{"compound": "SnSiO4", "space_group": "Cmmm", "system": "at 2 GPa", "method": "MACE-MPA-0+D3(BJ) (machine-learned potential)", "lowest zone-center optical phonon frequency (negative if imaginary) [cm-1]": 129.3}
{"compound": "Na3As-type Rb3As", "space_group": "P63/mmc", "system": "+2% biaxial strain in the (0001) plane, other dimensions held", "method": "PBE", "lowest zone-center optical phonon frequency (negative if imaginary) [cm-1]": 32.14}
{"compound": "NaTaOH3", "space_group": "P-1, #2", "method": "PET-OMat-S (machine-learned potential)", "lowest zone-center optical phonon frequency (negative if imaginary) [cm-1]": -331.8}
{"compound": "Pt4GeSi3", "space_group": "Pm", "method": "PET-OMat-S (machine-learned potential)", "lowest zone-center optical phonon frequency (negative if imaginary) [cm-1]": -30.88}